First-principles data

| Compound | System | Method | Remark | Work function φ [eV] |
|---|---|---|---|---|
| aluminium diboride | (101̄1) surface slab, around 12 angstroms thick, outermost aluminum swapped out for zirconium | DFT (PBEsol) | - | 3.95 |
| PtSSe | P atom occupying a S lattice site (P_S) in a sheet, substituted fraction x = 1/12 | DFT (PBEsol) | doubtful | 5.70 |